DFT results

CaNbPd6 in P4/mmm, neutral Ca vacancy, 32-atom cell, from the pure elements | DFT-PBEsol (remark: doubtful) | formation energy E_f 3.8 eV
TaHfSe4 in P-3m1, neutral Ta-on-Hf antisite, relative to the pure elements, supercell of 36 atoms | mBEEF (remark: doubtful: it includes the strain energy of another functional's geometry) | formation energy E_f 2.1 eV
Hf3TiS2Se6 in C2/m, neutral Se-on-S antisite, 36-atom cell, from the pure elements | r²SCAN+D3(BJ) | formation energy E_f 0.5 eV
lead tetragermanate (PbGe4O9) in C2, neutral missing O atom (site 5 of 5), relative to the pure elements, supercell of 28 atoms | MACE-MPA-0 (machine-learned potential) | formation energy E_f 3.2 eV